DFT results

[DD-PBE0 on HSE06 geometries] wurtzite AlN (P63mc), V_Al-B_Al, charge -1, spin 1, about C1 symmetry, nucleus: Al with 4 N at 1.87 to 1.93 Å, 4.72 Å from the atom with the most spin: e²qQ/h of ²⁷Al = 6.29 MHz, Voronoi spin population of the atom = -0.002 electrons
[PBEsol on HSE06 geometries] alpha-Al2O3 (R-3c), Cl on O's site next to N on O's site, charge +1, spin 1/2, about C1 symmetry, nucleus: Al with 5 O at 1.87 to 1.99 Å and 1 N at 1.93 Å, 1.93 Å from the atom with the most spin: e²qQ/h of ²⁷Al = -4.39 MHz, Voronoi spin population of the atom = 0.002 electrons